First-principles data

Within r²SCAN, a-In-Ga-O (In:Ga = 2:1) containing an F_i defect (site mean) (remark: a learned potential made the glass; not checked against measurements; a lower hop is often missed; one hop doesn't show how mobile it is) is found to have a lowest single-hop migration barrier of F, charge -1 of 0.96 eV. The band of the bend of OH bonded to two Hf (the 3rd highest in wavenumber of 5 such; 2 modes per cell) at the reacting site after the step O-H* + TiCl4 → O-TiCl3* + HCl on hydroxylated monoclinic HfO2(-111) with terminal and bridging OH densities of 2.3 and 2.3 nm⁻² respectively (slab model with a cell area of 1.3 nm²) was studied in PBEsol (remark: not checked against measurements; the product may have lower forms), where its out-of-plane IR intensity per cell equals 13 km/mol. Within r²SCAN, interstitial O near SiO2 on the (0001) and (000-1) faces of 4H-SiC (SiO2/4H-SiC interface 1 (Si face, (0001)), 4.6 Å into the 4H-SiC, bonded to 1 C and 1 Si for q = 0, to 3 Si for q = -2) (remark: one site in one model; one charge is only metastable; a charge may be bound only by the small cell; the same calculation in HSE06 missed its lab check) is found to have a 0/-1 CTL referenced to the 4H-SiC VBM of 2.98 eV. A surface Zn atom (bonded to 3 O, and to N of the adsorbate; 1.1 Å below the adsorbate-free surface's top heavy atom) beside the adsorbed product of the step O-In(NMe2)2* + H2O → O-In(NMe2)(OH)* + HNMe2 (earlier: In(NMe2)3 monomer binds at O-H and loses NMe2 as HNMe2) on hydroxylated (0001) surface of wurtzite ZnO with 5.6 bridging OH groups per nm² (coverage 0.92 × 10¹⁴ cm⁻²) was studied in r2SCAN+rVV10 (remark: the slab has an unscreened polarization field; the product may have lower forms), where its length of the shortest zinc–oxygen bond equals 1.97 Å, its d_max(Zn–O) equals 2.03 Å and its Zn–N bond length to the adsorbate equals 2.03 Å. Within r²SCAN, Cd on Ga's site next to interstitial F in wurtzite GaN in P63mc (in its lowest form at each charge) (remark: not checked against measurements) is found to have a lowest principal value of the force dipole tensor at defect charge q = -1, Fermi level at the top of the valence band (positive when it dilates the crystal) of 17.6 eV, a middle eigenvalue of the elastic dipole tensor, charge state -1, E_F at the valence band maximum (positive for lattice expansion) of 19.1 eV and a largest elastic dipole eigenvalue at charge -1, Fermi energy at the valence-band maximum (positive if the lattice expands) of 22.5 eV. Within PBEsol, C atoms dispersed at random in the lattice interstices of CoSi (cobalt silicide) in P2_13, No. 198 (12.0 defects per 100 lattice sites, initialized ferromagnetically) (remark: the interstitials may not be on their most stable site; the lattice partly rebuilt itself on relaxing; a cell changed shape, which a film might not allow; not fully relaxed) is found to have a minimum interatomic distance r_min for C-C pairs of 2.42 Å, a closest C···Co contact of 1.79 Å, a closest C···Si contact of 1.79 Å, a minimum interatomic distance r_min for Co-Co pairs of 2.39 Å, a closest Co···Si contact of 2.15 Å and a minimum interatomic distance r_min for Si-Si pairs of 2.39 Å. An In atom (neighbours O at 2.07, 2.11, 2.15, 2.18, 2.26 and 2.40 Å; nearest metal In at 3.16 Å; 3.19 Å from the defect) at interstitial H (charge +1; as a hydroxyl; nearest metals In at 2.5 Å, In at 2.7 Å, In at 2.9 Å, In at 3.2 Å and In at 3.3 Å) in amorphous In-Ga-O with In:Ga = 3:1 was studied in HSE06 ΔSCF on r2SCAN geometries (remark: not checked against measurements; a learned potential made the glass; without the cell's charged background, about 0.2 eV higher per unit of positive charge), where its ΔE_B(In 3d) with respect to the pristine-film In average equals 0.09 eV. An O atom (bonded to 2 In and 1 Ga at 1.83 to 2.15 Å) in amorphous indium gallium zinc oxide with an atomic ratio of In:Ga:Zn = 2:3:1 (defect-free, melt-quenched sample 6) was studied in HSE06 on r2SCAN geometries (remark: such values missed their lab check; a learned potential made the glass), where its ¹⁷O quadrupole coupling constant (C_Q) equals 5.74 MHz. An O atom (bonded to 1 In, 1 Ga and 1 Zn; to 1 In, 1 Ga and 2 Zn without the defect; 2.48 Å from the defect) at an O vacancy holding one H (charge -1; as H on metal; the missing O was bonded to 1 In, 1 Ga and 1 Zn; nearest metals Ga at 1.5 Å, Zn at 1.9 Å, In at 2.0 Å, Zn at 3.4 Å and Zn at 3.7 Å) in amorphous indium gallium zinc oxide with an atomic ratio of In:Ga:Zn = 2:1:2 was studied in LAK on r2SCAN geometries (remark: such values missed their lab check; a learned potential made the glass; it may ionize in a larger cell; metals trap two of the electrons, and in HSE06 such forms are almost never as stable as charge +1), where its ¹⁷O quadrupole coupling constant (C_Q) equals 3.91 MHz. the aqueous oxidation of the Si-H bond of Si-H at a corner of a ten-atom cage cut from silicon and capped with H, as on a (111) face (a cluster model of silicon) by H2O2 with HCl (3 additional explicit water molecules, 1 M preassociated etchant, single-step oxidation) was studied in LC-ωPBE-D3(BJ)/SMD//B3LYP-D4 (remark: this method missed its lab check; B3LYP-D4 and ωB97M-V disagree, so the saddle may be misplaced), where its effective activation Gibbs energy at 25 °C (maximum rise above the lowest preceding minimum, reactants included) equals 159.6 kJ/mol and its base-10 logarithm of the per-bond Eyring rate in s⁻¹ at 25 °C and a pre-associated etchant concentration of 1 mol L⁻¹ equals -15.2. Within rev-vdW-DF2, the step cyclo[C(CH3)(SiCl2)CHCHCHCH]* → cyclo[C(CH3)(SiCl)CHCHCHCH]* + Cl* on silicon-terminated HfSi(210) (axes b < c < a) is found to have a breaking Si-Cl bond distance at the TS of 2.67 Å, an absolute value of the transition-state imaginary frequency, frozen slab of 100 1/cm, a net QTAIM charge on the adsorbate in the transition state of -0.94 e and a zero-point energy contribution to the forward activation barrier of 0.00 eV. the aqueous cleavage of the B-O bond of B(OH)F-OSi(OH)3 (a cluster model of borosilicate glass) by OH⁻ with N(CH3)4⁺ (3 further explicit waters, etchant at 1 mol/L, its parts already together, associative path) was studied in LC-ωPBE-D3(BJ)/SMD//B3LYP-D4 (remark: this method missed its lab check), where its ΔG_RC relative to isolated reactants (T = 25 °C) equals -29.0 kJ/mol, its Gibbs energy of activation for TS1 measured from the separated reactants (B-O formation and H transfer, 25 °C) equals -7.6 kJ/mol, its free energy ΔG of the reaction intermediate referenced to infinitely separated reactants (adduct, 25 °C) equals -71.0 kJ/mol, its Gibbs free energy of TS2 (B–O bond cleavage) relative to the separated reactants at 25 °C equals -8.3 kJ/mol and its product-complex free energy at 25 °C, referenced to the free reactants equals -38.0 kJ/mol.